C2GeMo4Sb (space group #187) was studied in PET-OMAD-S (machine-learned potential) (remark: doubtful: the cell is unstable against strain in DFT), where its c11 equals 264.0 GPa, its c12 equals 155.6 GPa, its c13 equals 163.2 GPa, its c33 equals 256.7 GPa and its c44 equals -12.12 GPa.
Within TM, dicobalt silicide (space group #225) is found to have a net spin moment of 0.11 μB per atom.
LiNSn (space group #186) (with the lattice vectors of LiGeN) was studied in vdW-DF3-opt1, where its calculated minimum vertical band gap equals 1.347 eV.
Within r2SCAN, barium aluminum niobate (space group #225) is found to have a density of 6.422 g/cm^3, a mean nearest-neighbour distance of 2.147 Å, a lattice parameter along the a axis of 7.976 Å and a ⟨dNN⟩ (Al site, 6-fold coordination) of 1.975 Å.
Within PET-OMat-S (machine-learned potential), Ca2AuZn2 (space group Immm) is found to have a minimum optical phonon frequency ω_min at the Γ point (imaginary modes negative) of 40.63 cm⁻¹.
Sc3In2GaN6 (space group P3m1) was studied in r²SCAN+D3(BJ), where its mean atomic volume equals 14.1 Å³ per atom.
GeSn2 (space group #156) (+1.5% [0001] uniaxial strain) was studied in r2SCAN, where its lattice parameter along the a axis equals 4.432 Å, its c equals 22.17 Å, its density equals 5.460 g/cm^3, its mean nearest-neighbour distance equals 2.694 Å, its shortest bond length from Sn to its first coordination sphere equals 2.670 Å and its maximum distance from Sn to its first-shell neighbors equals 2.863 Å.
In experiments on unstrained Cr2Ti (C15, Fd-3m), a = 6.932 Å. Within r2SCAN, Cr2Ti (space group #227) (-0.5% [111] uniaxial strain) is found to have a lattice parameter along the a axis of 6.819 Å, a density of 6.363 g/cm^3, a mean nearest-neighbour distance of 2.543 Å, a shortest bond length from Cr to its first coordination sphere of 2.406 Å, a maximum distance from Cr to its first-shell neighbors of 2.416 Å and an average transverse strain of 0.162 %.
As measured, unstrained ZnAl2O4 (Fd-3m) has a thermal conductivity of 27.3 W/(m K) (ceramic, 97.0% dense, xenon flash). Within PET-MAD-S 1.6 (machine-learned potential), zinc aluminate spinel (-1.5% isotropic strain within the (001) plane) is found to have a mean κ_lat (T = 300 K) of 28.39 W/mK, a κL perpendicular to c at 300 K of 29.21 W/mK, a c-axis lattice thermal conductivity at 300 K of 26.75 W/mK and a directionally averaged lattice thermal conductivity at 300 K without isotope scattering of 29.30 W/mK.
Within PET-OMat-S (machine-learned potential), GePt3Si2Zr3 (space group #44) is found to have an E_form of -1.03 eV atom⁻¹.
Within optB88-vdW, Ge6ScZr2 (space group #191) (remark: doubtful: it includes the strain energy of another functional's geometry) is found to have an E_form of -0.12 eV atom⁻¹.
Within SCAN, CoGePt (space group #216) (with the lattice vectors of RhPtGe) (remark: doubtful) is found to have a net spin moment of 0.40 μB per atom.
Within r2SCAN, Ga3InN6Sc2 (space group #6) is found to have an electron effective mass m* of 0.23 m_0.
Within HSE06, B2 LiPd is found to have a density of electronic states g(E) within roughly 0.2 eV on either side of the Fermi level of 0.189 states/eV per atom and a Fermi velocity averaged over the Fermi surface of 11.40 10⁵ m/s.
Within HSE06+D3, beryllium telluride (space group #164) is found to have a minimum optical phonon frequency ω_min at the Γ point (imaginary modes negative) of 41.60 cm⁻¹.
Measurements on unstrained TiN (Fm-3m) find a resistivity of 25 μΩ cm (bulk). Measurements on unstrained TiN (face-centred cubic, Fm-3m) find a resistivity of 21.7 μΩ cm. rock-salt TiN (space group Fm-3m) (-2.4% biaxial strain in the (111) plane) was studied in PBEsol, where its basal-plane resistivity due to electron-phonon scattering at 300 K equals 11.79 μΩ cm, its phonon-induced electrical resistivity in the c direction at 300 K equals 13.00 μΩ cm, its electron-phonon interaction constant lambda equals 0.626 and its mean free path le of conduction electrons at 300 K equals 4.998 nm.
AgAlO4Si (space group #82) was studied in PET-MAD-S 1.6+D3(BJ) (machine-learned potential), where its mean atomic volume equals 13.3 Å³ per atom.
MgCdSSe (space group P3m1) was studied in r2SCAN (remark: without LO-TO splitting), where its maximum zone-center phonon frequency (no LO-TO splitting) equals 334 cm⁻¹.
Within PBEsol, BeS2Se3Zn4 (space group #160) (remark: without LO-TO splitting) is found to have a maximum zone-center phonon frequency (no LO-TO splitting) of 539 cm⁻¹.
Within WC, F6LiSrZn (space group #149) (+0.75% isotropic strain within the (0001) plane) (remark: without LO-TO splitting) is found to have a maximum zone-center phonon frequency (no LO-TO splitting) of 440 cm⁻¹.
AuHf4Rh (space group #123) was studied in PBEsol, where its E_form equals -0.53 eV atom⁻¹.
Within PBEsol, O8Pb5SiSn (space group #44) is found to have a highest zone-center phonon frequency of the computed cell of 819.0 cm⁻¹.
GaInN3Sc (space group #156) was studied in PBEsol (remark: without LO-TO splitting), where its maximum zone-center phonon frequency (no LO-TO splitting) equals 618 cm⁻¹.
C5NbSi3Ta (space group #156) (at a pressure of 6 GPa) was studied in mBEEF, where its calculated energy gap equals 0.00 eV.